Simulation summary

| Compound | Space group | System | Method | Remark | Result |
|---|---|---|---|---|---|
| amorphous phase of InGaZnO4 (270 K/ps quench) | - | O atom (bonded to 2 Ga and 1 Zn; 3.10 Å from the defect) at interstitial H (charge +1; as a hydroxyl; nearest metals Ga at 2.3 Å, Zn at 2.5 Å, Zn at 2.7 Å, In at 2.8 Å and In at 3.5 Å) | LAK on r²SCAN geometries | such values missed their lab check; a learned potential made the glass; includes a lasting rearrangement of the glass | electric quadrupole coupling constant C_Q of the O-17 nucleus 4.78 MHz |
| β-Si3N4 | - | P(N), 6h N site, neutral, P relaxed off the site, 1e20 defects/cm³, averaged over directions | PBEsol (partly with r²SCAN force constants) + T-matrix and Boltzmann transport | the same calculation in r2SCAN missed its lab check; may not be converged in the phonon mesh; this method makes the pure crystal's conductivity far too high | defect-induced thermal resistivity at 300 K 5.7 m K/kW |
| gas-phase negative ion formation via e⁻ + SiS2 → SiS + S⁻ | - | - | ωB97M-V//ωB97X-D3(BJ) | not checked against measurements | thermodynamic energy threshold E_thr at 0 K 1.27 eV |
| beta-Ga2O3 | C2/m | Sb(Ga), octahedral Ga site, charge +2, no free-carrier scattering, 1e20 defects/cm³, 300 K, relaxation-time approximation | HSE06 (partly with r²SCAN force constants) + T-matrix and Boltzmann transport | the same calculation in r2SCAN missed its lab check on dopants that give free carriers; the defect's scattering is probably a little low | frequency at which the cumulative κL reaches 50% of its total 2.1 THz; cutoff phonon mean free path for 50% accumulation of κ_lat 74 nm |
| polar o-phase (Pca21) ZrO2 (110) film with 3 layers of metal ions and vacuum on both sides | - | polar axis c, bare | r²SCAN+rVV10 | not checked against measurements; the film left that phase as it relaxed, and what it became depends on the search | ⟨d_bond⟩ in cation layer 1 from the surface (both faces averaged) 2.069 Å; ⟨d_bond⟩ in cation layer 2 from the surface (both faces averaged) 2.102 Å |
| first intermediate in the aqueous cleavage of the Si-O bond of Si(OH)-O at a bridgehead of the cage Si(OSiH2O)3SiH (a cluster model of SiO2) by acid hydrolysis with H3O⁺ | - | 3 further explicit waters, etchant at 1 mol/L, associative path; at this point: adduct | ωB97M-V/SMD//B3LYP-D4 | - | Si-O Wiberg bond order (bond to the leaving group) 0.68; IAO atomic charge at the Si centre 1.88 e; intrinsic atomic orbital (IAO) charge of the departing oxygen -1.01 e |
| the reaction CH3CH(CH3)NC(CH3)NC(CH2)CH3* → CH3CH(CH3)NC(CH3)NC(CH)CH3* + H* on Co/Si-terminated CoSi(100) | - | - | r²SCAN+rVV10//rev-vdW-DF2 | the same calculation in rev-vdW-DF2 missed its lab check; the slab's lower magnetic state isn't used | reaction barrier measured from the adsorbed reactant 1.36 eV |
| gas-phase electron–AlH2I collision process yielding the AlHI⁺ fragment ion, a neutral H atom and 2 free electrons | - | - | ωB97M-V//ωB97X-D3(BJ) | not checked against measurements | thermodynamic energy threshold E_thr at 0 K 10.58 eV |